First-principles data

Crystal; Space group; System; Method; Remark; Result
adsorbed CH3NH2 on β-phase Mo2N(001) with a mixed Mo–N termination; -; -; RPBE//rev-vdW-DF2; the same calculation in rev-vdW-DF2 missed its lab check; "adsorption energy (negative if bound) -0.74 eV; formation energy (against CH4(g), NH3(g) and H2(g)) 0.42 eV"
Si (silicon); No. 227; ordered Zn-for-Si substitution (1 per 16 Si sites), neutral Si15Zn supercell, space group F-43m, uniaxial tension along [111], all other stress components relaxed; DFT (PBEsol); -; "true tensile stress (at 15% tensile strain) 17.1 GPa; true tensile stress (at 17.5% tensile strain) 18.4 GPa; true tensile stress (at 20% tensile strain) 18.8 GPa; true tensile stress (at 22.5% tensile strain) 18.4 GPa"
bare (0001)-oriented ruthenium surface; -; "C atom (in C8H20N2Si; bonded to 3 H and C; C-C 1.52 Å; one of 3 alike) of reacted SiH2(NHtBu)2 (split into C8H21N2Si (on Ru) and H (on Ru)), areal coverage of 0.63 per square nanometer"; r2SCAN ΔSCF on r2SCAN+rVV10 geometries; "not checked against measurements; other products may be lower"; "core-level C 1s binding-energy shift (relative to C bonded to 3 H and C in gaseous SiH2(NHtBu)2, after adding the adsorbate-free surface's work function) -0.65 eV; initial-state part of the C 1s shift (relative to C bonded to 3 H and C in gaseous SiH2(NHtBu)2, after adding the adsorbate-free surface's work function) 1.56 eV; final-state (screening) part of the C 1s shift (relative to C bonded to 3 H and C in gaseous SiH2(NHtBu)2, after adding the adsorbate-free surface's work function) -2.21 eV"
surface reaction Hf(NH)Cl3_ads → HfNCl3_ads + H_ads on HfN(100), Hf/N termination; -; -; harmonic transition-state theory on r2SCAN+rVV10//rev-vdW-DF2; "the same calculation in rev-vdW-DF2 missed its lab check on barriers; the program warned about an electronic state"; "log10 of the forward rate constant in s⁻¹ (200 °C) -5.3; log10 of the forward rate constant in s⁻¹ (300 °C) -2.1; log10 of the forward rate constant in s⁻¹ (400 °C) 0.1; log10 of the backward rate constant in s⁻¹ (300 °C, per site at unit coverages) -1.7"
α-cristobalite SiO2(101) with 4.9 Q³ silanols/nm²; -; "O atom (in C6H19HfInN3O2; bonded to H and In; accepting an H bond from O) of the adsorbed product of the step In-O-H* + Hf(NMe2)4 → In-O-Hf(NMe2)3* + HNMe2 (earlier: InMe3 binds at O-H and loses Me as CH4, then H2O replaces the grafted group's Me with OH, releasing CH4 (twice)), areal coverage of 0.61 per square nanometer"; r2SCAN ΔSCF on r2SCAN+rVV10 geometries; "its lab check passed, but had no case like this; the product may have lower forms"; "core-level O 1s binding energy (from the vacuum level of the adsorbate-free surface, calibrated to one measured line) 537.30 eV; core-level O 1s binding-energy shift (relative to the substrate's own line) -0.67 eV; initial-state part of the O 1s shift (relative to the substrate's own line) -0.39 eV; final-state (screening) part of the O 1s shift (relative to the substrate's own line) -0.28 eV"
the first transition state in the aqueous cleavage of the Si-O bond of SiF3-OSiH3 (a cluster model of SiO2) by HF; -; "3 further explicit waters, etchant at 1 mol/L, associative path; at this point: Si-F forms and 2 H transfers"; B3LYP-D4/C-PCM; -; "Si-O distance (bond to the leaving group) 1.591 Å; magnitude of the imaginary frequency 94 cm-1; Si-F distance (forming bond) 2.426 Å; angle between the forming bond and the bond to the leaving group 80 degrees"
aqueous SO4²⁻; -; "singlet; ligand, in any protonation state: sulfate"; B3LYP-D4/C-PCM with no outer waters; -; zero-point energy 39.5 kJ/mol
monoclinic hafnium oxide; No. 14; tantalum substituting for hafnium, q = +1; r2SCAN meta-GGA; -; "Bader charge of O (one atom 1.9 Å from the defect's centre) -1.25 e; Bader charge of O (one atom 2.0 Å from the defect's centre) -1.25 e; Bader charge of O (mean over 3 atoms 2.1 Å from the defect's centre) -1.30 e; Bader charge of O (mean over 2 atoms 2.2 Å from the defect's centre) -1.33 e; Bader charge of Hf (one atom 3.3 Å from the defect's centre) 2.65 e; Bader charge of Hf (mean over 3 atoms 3.4 Å from the defect's centre) 2.65 e"
amorphous multicomponent oxide with In, Ga and Zn cations in a mole ratio of 5:1:3; -; "O atom (bonded to 2 Ga and 2 Zn; 3.91 Å from the defect) at an O vacancy (charge +2; the missing O was bonded to 1 Ga and 2 Zn; nearest metals Zn at 2.4 Å, Zn at 2.5 Å, Ga at 2.7 Å, In at 2.9 Å and Ga at 3.4 Å)"; r2SCAN meta-GGA; "such values missed their lab check; a learned potential made the glass"; "quadrupole coupling C_Q of ¹⁷O 3.41 MHz; field-gradient asymmetry η 0.75"
gaseous Ti(OH)4⁺; -; doublet, cation of: tetrahydroxotitanium; ωB97X-D3(BJ); -; "shortest Ti-O distance (center to ligand) 1.736 Å; longest Ti-O distance (center to ligand) 2.104 Å; smallest O-Ti-O angle 95 degrees; largest O-Ti-O angle 116 degrees"
h-BN (monolayer, free-standing), defect: Ag_B; -; -; r2SCAN+rVV10 + SOC; "the conduction band edge is a weakly bound state; such values missed their lab check"; "transition level below conduction band (+1/0) 5.88 eV; transition level below conduction band (0/-1) 2.40 eV; transition level below conduction band (-1/-2) -0.14 eV"
amorphous InGaZnO4 (a-InGaZnO4); -; "Zn atom (bonded to 5 O; to 6 O without the defect; 2.35 Å from the defect) at an O vacancy (charge +2; the missing O was bonded to 1 In, 2 Ga and 1 Zn; nearest metals In at 2.3 Å, Zn at 2.3 Å, Ga at 2.4 Å, Ga at 2.7 Å and Ga at 2.9 Å)"; r2SCAN meta-GGA; "not checked against measurements; a learned potential made the glass; includes a lasting rearrangement of the glass; without the cell's charged background, about 0.2 eV higher per unit of positive charge; with the core hole its sign may differ"; "initial-state Zn 1s binding-energy shift (relative to its element's mean in the defect-free film) -0.27 eV; initial-state Zn 1s binding-energy shift (relative to the same atom without the defect) -0.07 eV"
bare Cu(111); -; "surface Cu atom (bonded to 9 Cu, and to C of the adsorbate; level with the adsorbate-free surface's top heavy atom; one of 3 alike) beside reacted W(CO)6 (split into C5O5W (on Cu) and CO (on Cu)), coverage 1.14 per nm²"; r2SCAN on r2SCAN+rVV10 geometries; other products may be lower; "Bader charge of Cu (ground state) 0.10 e; Bader charge of Cu (with the core hole, counting its charge) 0.57 e; range of the initial-state Cu 2p3/2 shifts over the like atoms (highest less lowest) 0.09 eV"
clean TiN(100) surface; -; "MoCl5 adsorbed on a full inhibitor layer of aniline (bound by aniline → C6H6N* + ½ H2; 4.5 per nm²), less one molecule per cell,, 1.78 nm² of surface per supercell"; transition-state theory on optB88-vdW//r2SCAN+rVV10; "not checked against measurements; the adsorbed precursor is ionized, so this holds only at about one per cell; with estimated vibrations"; "Arrhenius activation energy of molecular desorption (400 °C) 1.28 eV; log10 of the rate constant of molecular desorption in s⁻¹ (250 °C) 4.5; log10 of the rate constant of molecular desorption in s⁻¹ (400 °C) 7.3; log10 of the rate constant of molecular desorption in s⁻¹ (550 °C) 9.0"
AuAl2 (purple plague); No. 225; nitrogen in an interstitial position; RPBE; not checked against measurements; "formation energy relative to that of N's most stable site (extreme Au-rich limit, where a native defect costs no energy) 0.00 eV; formation energy relative to that of N's most stable site (extreme Al-rich limit, where a native defect costs no energy) 0.94 eV; formation energy relative to that of N's most stable site (chemical potentials midway between their two extremes) 0.18 eV"
the gas-phase dissociation NiOF⁻ → NiO⁻ + F; -; -; ωB97M-V//ωB97X-D3(BJ); "not checked against measurements; a ground state's spin is unsure"; dissociation energy at 0 K 6.30 eV
reaction [NiCl2]2(g) + 7/5 Si2H6(g) → Ni2Si(s) + 2/5 SiHCl3(g) + 7/5 SiCl2(g) + 4 H2(g); -; -; optB88-vdW//rev-vdW-DF2; this method missed its lab check, putting depositions too far uphill; "electronic reaction energy -4.62 eV; reaction free energy with each gas at 1 bar (200 °C) -6.33 eV; reaction free energy with each gas at 1 bar (300 °C) -6.65 eV; reaction free energy with each gas at 1 bar (400 °C) -6.97 eV"
interstitial H in amorphous In-Ga-Zn-O with an In:Ga:Zn atomic ratio of 5:1:6; -; realization no. 1 of the 162-atom cell, electron chemical potential at the CBM, atomic reference ½H2; r2SCAN meta-GGA; "a learned potential made the glass; the activation energy is too high, to judge by measurements"; lowest formation energy plus long-range migration barrier (charge +1) -0.25 eV
initially bare bixbyite In2O3(111), after replacing 10.1 O per nm² by 2 F each; -; removal of one surface atom as InF3(g), 1.78 nm² cell; r2SCAN+rVV10; "not checked against measurements; a rebuilt layer, which a real surface needn't reach; an upper bound"; removal energy (at the easiest site found, with any ligands taken from the surface) 4.16 eV
interstitial O in amorphous Ga-Zn oxide (Ga:Zn = 1:2); -; at a site where it rests at charge 0 as a peroxide ion, with O bonded to Ga at 1.89 Å, Zn at 1.98 Å, and O bonded to Zn at 1.96 Å, Zn at 1.98 Å; HSE06 (relaxed in HSE06); "a learned potential made the glass; not checked against measurements, and a related check on crystals missed; the RPA puts such levels lower in energy; one site in one model"; transition level below conduction band (0/-2) 1.34 eV
phosphorus incorporated on aluminum sites at the Σ9 symmetric tilt GB (plane (221), rotation axis [1-10]) in CsCl-type NiAl; -; 1.35 at/nm² of solute; DFT (PBEsol); "not checked against measurements; a lower structure may exist"; segregation energy from the same sort of site in bulk NiAl (negative if bound) (most stable site) -0.91 eV
added Co atom in a-InGaZnO4; -; averaged over the lowest-energy site in each cell; r2SCAN meta-GGA; "not checked against measurements; a learned potential made the glass"; transition level above valence band (+3/+2) 0.63 eV
aqueous cleavage of the Zn-O bond of Zn(OH)(H2O)2-OIn(OH)2(H2O) (a cluster model of an oxide of In, Ga, Zn or Sn, such as IGZO or ITO) by H2O2 (keeping its O-O bond); -; 3 added explicit waters, c(etchant) = 1 mol/L, via initial addition of the new group to the metal; r2SCAN-D4/SMD//B3LYP-D4; "this method missed its lab check; includes the metal's uptake of water; the metal may hold too few waters; forms with a further bridge, which can be much lower, were left out"; "Gibbs energy of the reactant complex relative to the separated reactants (25 °C) -22.6 kJ/mol; Gibbs energy of the first transition state relative to the separated reactants (Zn-O forms and 2 H transfers, 25 °C) -7.2 kJ/mol; Gibbs energy of the intermediate relative to the separated reactants (with the bond whole and a new group other than water on the metal, 25 °C) -20.3 kJ/mol; Gibbs energy of the second transition state relative to the separated reactants (Zn-O breaks, 25 °C) 7.4 kJ/mol; Gibbs energy of the product complex relative to the separated reactants (25 °C) -5.6 kJ/mol"
amorphous ternary oxide containing indium and gallium in a mole ratio of 3 to 1; -; O atom (bonded to 4 In at 2.09 to 2.39 Å), quenched sample no. 1, free of defects; HSE06 on r2SCAN geometries; "such values missed their lab check; a learned potential made the glass"; quadrupole coupling C_Q of ¹⁷O 3.17 MHz
H-terminated Si(001)-(2×1); -; reaction SiHCl(g) + H* → SiH2Cl* (insertion in a surface bond) at a surface Ge atom next to Ge, slab model with a 2.36 nm² lateral cell; r2SCAN+rVV10; -; "length of the new Si-Ge bond in the product 2.37 Å; length of the new Si-H bond in the product 1.48 Å"
otherwise H-capped (2×2) GaN(0001) bearing adatoms of nitrogen; -; reaction Cl* + H* → HCl(g) (recombinative desorption) at an adatom and the nearest rest atom (N-H and Ga-Cl), slab model with a 1.05 nm² lateral cell; rev-vdW-DF2//r2SCAN+rVV10; "r2SCAN+rVV10 missed its lab check on barriers; no saddle was found"; activation barrier 4.23 eV
SiHF3 on the mixed nickel/silicon-terminated NiSi (111) surface; -; -; optB88-vdW//rev-vdW-DF2; the same calculation in rev-vdW-DF2 missed its lab check on binding energies; "harmonic free energy of adsorption at 10 Pa (200 °C) 0.78 eV; harmonic free energy of adsorption at 10 Pa (300 °C) 1.00 eV; harmonic free energy of adsorption at 10 Pa (400 °C) 1.21 eV"
gas-phase reaction BiH2(OEt) → BiH2 + OEt; -; -; a collision-limit estimate on ωB97M(2)//PBE0-D3(BJ); not checked against measurements; "log10 of an upper bound on the high-pressure rate constant in s⁻¹ (200 °C) -7.1; log10 of an upper bound on the high-pressure rate constant in s⁻¹ (300 °C) -2.6; log10 of an upper bound on the high-pressure rate constant in s⁻¹ (400 °C) 0.6"
gas-phase reaction MoO3 → MoO2 + O; -; -; PBE0-D3(BJ); not checked against measurements; "bond dissociation enthalpy at 298 K 557.2 kJ/mol; reaction entropy at 298 K and 1 bar 153 J/(mol K)"
MnP-type palladium monosilicide; -; -; r2SCAN meta-GGA; not checked against measurements; "electron-phonon coupling constant λ 0.368; transport electron-phonon coupling constant λ_tr (along a) 0.423; transport electron-phonon coupling constant λ_tr (along b) 0.444; transport electron-phonon coupling constant λ_tr (along c) 0.362; logarithmic average phonon energy ω_log 16.9 meV"
amorphous multicomponent oxide with In, Ga and Zn cations in a mole ratio of 1:3:2; -; "Ga atom (bonded to 4 O; 3.69 Å from the defect) at an O vacancy (charge +2; the missing O was bonded to 2 In and 2 Zn; nearest metals In at 2.0 Å, In at 2.2 Å, Zn at 2.7 Å, Zn at 3.2 Å and Zn at 3.7 Å)"; r2SCAN meta-GGA; "such values missed their lab check; a learned potential made the glass; the sign means little, as η is near 1"; "quadrupole coupling C_Q of ⁷¹Ga 8.9 MHz; field-gradient asymmetry η 1"
the reaction SiHF* → SiH* + F* on Rh(211); -; -; optB88-vdW//rev-vdW-DF2; not checked against measurements; reaction energy (each species adsorbed separately) 0.12 eV